DFT results

| crystal | space group | functional | remark | result | observed |
|---|---|---|---|---|---|
| Ra2RbIO6 | R-3 | HSE06 | - | calculated least direct gap 4.75 eV; calculated band gap with spin-orbit coupling 4.47 eV; calculated least direct gap with spin-orbit coupling 4.75 eV | - |
| SrGe2O5 | P-1 | HSE06 | - | calculated least direct gap 4.39 eV; calculated band gap with spin-orbit coupling 4.34 eV | - |
| InAgTeS | Cc | HSE06 | - | calculated least direct gap 1.15 eV; calculated band gap with spin-orbit coupling 1.07 eV; calculated least direct gap with spin-orbit coupling 1.07 eV | - |
| Zn3InGaO6 | Cm | HSE06 | - | calculated least direct gap 2.74 eV; calculated band gap with spin-orbit coupling 2.70 eV | Zn3InGaO6 (amorphous): optical gap = 2.95 eV (298 K, nominal target composition, film Zn content differs, Tauc plot) |
| C4H5N | Pnma | r2SCAN+rVV10 | - | calculated least direct gap 4.40 eV | - |
| LiAuGa2S4 | I-4 | r2SCAN | - | calculated least direct gap 1.91 eV; calculated band gap with spin-orbit coupling 1.73 eV | - |
| Na2YbMoO8P | Ibca | HSE06 | - | calculated least direct gap 4.99 eV | - |
| KCsSb2O4 | C2 | HSE06 | - | calculated least direct gap 3.42 eV; calculated band gap with spin-orbit coupling 3.35 eV; calculated least direct gap with spin-orbit coupling 3.41 eV | - |
| NbFeKSe3 | P21/m | r2SCAN | - | calculated least direct gap 0.48 eV | - |
| UTeBr | Pmmn | r2SCAN+rVV10 | - | calculated least direct gap 0.73 eV; calculated band gap with spin-orbit coupling 0.51 eV | - |
| KSeO2F | P21/m | GW (G0W0 from r2SCAN) | - | calculated least direct gap 6.91 eV; quasiparticle weight at valence top 0.79; quasiparticle weight at conduction bottom 0.83; calculated band gap with spin-orbit coupling 6.89 eV; calculated least direct gap with spin-orbit coupling 6.91 eV | - |
| C11H15CrN2O10 | C2/c | HSE06 | - | calculated least direct gap 3.59 eV | - |
| Hf2ON2 | Cc | HSE06 | - | calculated least direct gap 3.58 eV; calculated band gap with spin-orbit coupling 3.54 eV; calculated least direct gap with spin-orbit coupling 3.54 eV | - |
| NpBa2TlO6 | C2/m | HSE06 | - | calculated least direct gap 2.19 eV; calculated band gap with spin-orbit coupling 1.95 eV; calculated least direct gap with spin-orbit coupling 2.01 eV | - |
| RbPaSe2S | P4/mmm | HSE06 | - | calculated least direct gap 1.59 eV; calculated band gap with spin-orbit coupling 1.33 eV; calculated least direct gap with spin-orbit coupling 1.33 eV | - |
| CaZnO2 | P3121 | HSE06 | - | calculated least direct gap 4.05 eV; calculated band gap with spin-orbit coupling 4.03 eV | - |
| TlSrPuCl6 | P-31c | r2SCAN+rVV10 | - | calculated least direct gap 1.12 eV; calculated band gap with spin-orbit coupling 0.96 eV | - |
| Li2BaCl4 | I-42d | HSE06 | - | calculated least direct gap 6.93 eV; calculated band gap with spin-orbit coupling 6.91 eV | - |
| CeNa2SbSe4 | P2/m | HSE06 | - | calculated least direct gap 1.97 eV | - |
| ULi2NaCl6 | R3 | HSE06 | - | calculated least direct gap 3.47 eV | - |
| LiYUS4 | Imma | HSE06 | - | calculated least direct gap 2.22 eV | - |
| V2AuS4 | Imm2 | r2SCAN | - | calculated least direct gap 0.45 eV; calculated band gap with spin-orbit coupling 0.27 eV | - |
| Bi2S3 | C2/m | HSE06 | - | calculated least direct gap 1.29 eV; calculated band gap with spin-orbit coupling 0.62 eV; calculated least direct gap with spin-orbit coupling 0.74 eV | Bi2S3 (Pnma): smallest direct gap = 1.7 eV (electrodeposited film); Bi2S3 (orthorhombic, Pnma): band gap = 1.3 eV |
| ErRbP2Se7 | C2 | HSE06 | 4f levels left out | calculated least direct gap 2.28 eV | - |
| ordered Ba0.5Sr0.5O2 | C2/m | GW (G0W0 from r2SCAN) | - | calculated least direct gap 5.78 eV; quasiparticle weight at valence top 0.77; quasiparticle weight at conduction bottom 0.85; calculated band gap with spin-orbit coupling 5.78 eV; calculated least direct gap with spin-orbit coupling 5.78 eV | - |
| ZrPbF6 | Fm-3m | r2SCAN | - | calculated least direct gap 5.97 eV; calculated band gap with spin-orbit coupling 5.33 eV | - |
| Si2NCl5 | P21/c | HSE06 | - | calculated least direct gap 6.76 eV; calculated band gap with spin-orbit coupling 6.75 eV | - |
| UAg2Tl2Se4 | C2/m | r2SCAN+rVV10 | - | calculated least direct gap 0.66 eV; calculated band gap with spin-orbit coupling 0.43 eV | - |
| TcNa3KO5 | C2/m | r2SCAN | - | calculated least direct gap 0.47 eV | - |
| FeCoAc2O6 | P4/mmm | HSE06 | - | calculated least direct gap 2.94 eV; calculated band gap with spin-orbit coupling 2.78 eV | - |
| Al2Sr3N4 | Pnna | HSE06 | - | calculated least direct gap 3.08 eV; calculated band gap with spin-orbit coupling 3.01 eV | - |
| TaEuNaKO5 | P4/nmm | HSE06 | - | calculated least direct gap 3.58 eV | - |